Q: What does rev-vdW-DF2 give for the splitting of adsorbed O2 into 2 adsorbed oxygen atoms on the ruthenium (0001) surface carrying 2.9 PF3 species per square nanometer (1.02 nm² of surface per periodic cell) (remark: the saddle is mainly another motion than the bond's breaking)?
A: The breaking O–O bond length in the transition state is 1.43 Å, the modulus of the imaginary harmonic frequency of the transition structure on a rigid slab is 50 cm^-1, the q_ads(TS), net Bader charge is -0.79 e and the ΔE_ZPE‡ for the forward reaction is 0.01 eV.

Q: What does rev-vdW-DF2 give for the reaction O2* → 2 O* on Rh(211) precovered with 2.8 CH2CHCH2 per nm² (1.07 nm² cell)?
A: The breaking O–O bond length in the transition state is 1.71 Å, the modulus of the imaginary harmonic frequency of the transition structure on a rigid slab is 384 cm^-1, the q_ads(TS), net Bader charge is -0.92 e and the ΔE_ZPE‡ for the forward reaction is -0.04 eV.